Simulation summary

Q: What does r²SCAN-D4//PBE0-D3(BJ) give for the gas-phase reaction WEt5 → WHEt4 + C2H4 (remark: not checked against measurements; the saddle lies below the separated products)?
A: The enthalpy of activation, ΔH‡, at T = 298 K for one step is 87.5 kJ/mol.

Q: What does optB88-vdW//PBE0-D3(BJ) give for the gas-phase reaction AlHCl2 → AlCl + HCl (remark: the same calculation in ωB97M-V missed its lab check on main-group barriers)?
A: The ΔH‡ at 298 K for one step is 250.2 kJ/mol.

Task: estimate the ωB97M(2)//PBE0-D3(BJ) result for the gas-phase reaction BH2(iBu) → BH + isobutane (remark: not checked against measurements).
Answer: enthalpy of activation, ΔH‡, at T = 298 K for one step 395.4 kJ/mol

Task: estimate the CCSD(T)//PBE0-D3(BJ) result for the gas-phase reaction Ti(NMe2)3(OiPr) → Ti(NMe2)3(OH) + propene (remark: not checked against measurements).
Answer: enthalpy of activation, ΔH‡, at T = 298 K for one step 268.1 kJ/mol

Task: estimate the PBE0-D3(BJ) result for the gas-phase reaction TiCl3(NHiPr) → TiHCl3 + HN=CMe2 (remark: not checked against measurements; the saddle lies below the separated products).
Answer: enthalpy of activation, ΔH‡, at T = 298 K for one step 173.1 kJ/mol and Δ‡S (one step, 298 K, 1 bar) -6 J/(mol K)

Q: What does r²SCAN-D4//ωB97X-D3(BJ) give for the gas-phase protolysis Mo(CH2CHCH2)Cp(CO)2 + N2H4 → Mo(CH2CHCH2)(NH2NH)(CO)2 + CpH (remark: the same calculation in ωB97M-V missed its lab check on activation energies; the saddle lies below the separated products)?
A: The enthalpy of the singlet transition state relative to the separated reactants at 298 K is 107.2 kJ/mol.

Task: estimate the CCSD(T)//PBE0-D3(BJ) result for the gas-phase reaction BiH2(OiPr) → BiH3 + Me2CO (remark: not checked against measurements).
Answer: enthalpy of activation, ΔH‡, at T = 298 K for one step 197.4 kJ/mol

Task: estimate the ωB97M-V//PBE0-D3(BJ) result for the gas-phase reaction BH2(NMe2) → BH + HNMe2 (remark: not checked against measurements; the saddle lies below the separated products; the program warned about an electronic state).
Answer: enthalpy of activation, ΔH‡, at T = 298 K for one step 440.3 kJ/mol, ΔG^‡ for one step at 298 K, 1 bar 436 kJ/mol, ΔG^‡ for one step at 500 K, 1 bar 433 kJ/mol and ΔG^‡ for one step at 700 K, 1 bar 431 kJ/mol

Q: What does RPBE//PBE0-D3(BJ) give for the gas-phase reaction Al(CH3O)(CH3)2 → AlH(CH3)2 + HCHO (remark: the same calculation in ωB97M-V missed its lab check on main-group barriers; the saddle lies below the separated products)?
A: The ΔH‡ at 298 K for one step is 172.4 kJ/mol.

Task: estimate the CCSD(T)//PBE0-D3(BJ) result for the gas-phase reaction GaH2(OSiMe3) → GaH + SiMe3(OH) (remark: not checked against measurements).
Answer: enthalpy of activation, ΔH‡, at T = 298 K for one step 238.8 kJ/mol

Task: estimate the ωB97M-V//PBE0-D3(BJ) result for the gas-phase reaction Hf(iBu)(NMe2)3 → HfH(NMe2)3 + Me2C=CH2 (remark: not checked against measurements).
Answer: enthalpy of activation, ΔH‡, at T = 298 K for one step 121.2 kJ/mol, ΔG^‡ for one step at 298 K, 1 bar 126 kJ/mol, ΔG^‡ for one step at 500 K, 1 bar 128 kJ/mol and ΔG^‡ for one step at 700 K, 1 bar 129 kJ/mol

Task: estimate the PW6B95-D3(BJ)//ωB97X-D3(BJ) result for the gas-phase conversion of Ti(N(CH3)2)4 to Ti(N(CH3)2)3(SiH3) by SiH4 with elimination of HN(CH3)2 (remark: not checked against measurements).
Answer: enthalpy of the singlet transition state relative to the separated reactants at 298 K 114.1 kJ/mol

Q: What does PBE0-D3(BJ)//ωB97X-D3(BJ) give for the gas-phase reaction HCl + Si(OCH3)(OSiH3)3 → Si(OH)(OSiH3)3 + CH3Cl (second reactant: a molecular model of a methoxy group; surface modeled: silica) (remark: not checked against measurements)?
A: The enthalpy of the singlet transition state relative to the separated reactants at 298 K is 219.3 kJ/mol.

Q: What does r²SCAN-D4//PBE0-D3(BJ) give for the gas-phase reaction Ge(NMe2)4 + H2S → Ge(NMe2)3(SH) + HNMe2 (remark: not checked against measurements; the barrier from the reactants' complex may be much higher)?
A: The enthalpy of activation at 298 K (one step, relative to separated reactants) is 47.8 kJ/mol.

Q: What does PW6B95-D3(BJ)//ωB97X-D3(BJ) give for the gas-phase reaction HfCpCl3 + cyclo[NHSiH2NHSiH2] → Hf(NHSiH2NHSiH2Cl)CpCl2 (second reactant: a molecular model of a silazane ring of two Si; surface modeled: silicon nitride) (remark: not checked against measurements; a structure keeps a stray imaginary mode)?
A: The enthalpy of the singlet transition state relative to the separated reactants at 298 K is -16.2 kJ/mol.

Q: What does ωB97M-V//PBE0-D3(BJ) give for the gas-phase reaction B(OiPr)3 + NH3 → B(NH2)(OiPr)2 + iPrOH (remark: not checked against measurements; the barrier from the reactants' complex may be much higher)?
A: The enthalpy of activation at 298 K (one step, relative to separated reactants) is 106.8 kJ/mol, the Gibbs free energy of activation at 298 K and 1 bar (one step, relative to separated reactants) is 154 kJ/mol, the Gibbs free energy of activation at 500 K and 1 bar (one step, relative to separated reactants) is 186 kJ/mol and the Gibbs free energy of activation at 700 K and 1 bar (one step, relative to separated reactants) is 217 kJ/mol.

Task: estimate the r²SCAN-D4//ωB97X-D3(BJ) result for the gas-phase reaction WCl5 + Si(NH2)(OSiH3)3 → W(NH2)Cl4 + SiCl(OSiH3)3 (second reactant: a molecular model of an amino group on oxide; surface modeled: silicon oxynitride) (remark: not checked against measurements; strong spin-orbit coupling is left out).
Answer: Δ‡H at 298 K (doublet PES, referenced to separated reactants) 2.0 kJ/mol

Q: What does RPBE//PBE0-D3(BJ) give for the gas-phase reaction Al(iPr-amd)Cl2 → Al(CH3)Cl2 + CH3CH(CH3)NCNCH(CH3)CH3 (iPr-amd: N,N'-diisopropylacetamidinate) (remark: the same calculation in ωB97M-V missed its lab check on main-group barriers; a bond opens before this saddle, over an unknown barrier)?
A: The ΔH‡ at 298 K for one step is 212.9 kJ/mol.

Task: estimate the r²SCAN-D4//ωB97X-D3(BJ) result for the gas-phase formation of Ti(SiH3)Br3 and HBr from TiBr4 and SiH4 by silylation (remark: not checked against measurements).
Answer: enthalpy of the singlet transition state relative to the separated reactants at 298 K 186.2 kJ/mol

Q: What does r²SCAN-D4//ωB97X-D3(BJ) give for the gas-phase ligand exchange Ta((CH3)3CN)(N(CH3)2)3 + Si2H6 → TaH((CH3)3CN)(N(CH3)2)2 + CH3N(CH3)SiH2SiH3 (remark: not checked against measurements; the saddle lies below the separated products)?
A: The enthalpy of the singlet transition state relative to the separated reactants at 298 K is 30.5 kJ/mol.

Task: estimate the RPBE//PBE0-D3(BJ) result for the gas-phase reaction Pt(CH3)3Cp → Pt(CH3)Cp + C2H6 (remark: the same calculation in ωB97M-V missed its lab check on main-group barriers).
Answer: ΔH‡ at 298 K for one step 175.9 kJ/mol

Q: What does CCSD(T)//ωB97X-D3(BJ) give for the gas-phase formation of CH3Si(CH3)2SiH3 and SiH3Cl from SiCl(CH3)3 and Si2H6 by silylation (remark: not checked against measurements)?
A: The enthalpy of the singlet transition state relative to the separated reactants at 298 K is 277.4 kJ/mol.

Task: estimate the CCSD(T)//PBE0-D3(BJ) result for the gas-phase reaction SiH4 + H2S → SiH3(SH) + H2 (remark: not checked against measurements; the barrier from the reactants' complex may be much higher).
Answer: enthalpy of activation at 298 K (one step, relative to separated reactants) 211.6 kJ/mol

Task: estimate the ωB97M-V//ωB97X-D3(BJ) result for the gas-phase reaction SiCl(CH3)3 + Si(OH)(OSiH3)3 → Si(CH3)3(OSi(OSiH3)3) + HCl (second reactant: a molecular model of a lone silanol; surface modeled: silica) (remark: not checked against measurements).
Answer: enthalpy of the singlet transition state relative to the separated reactants at 298 K 95.9 kJ/mol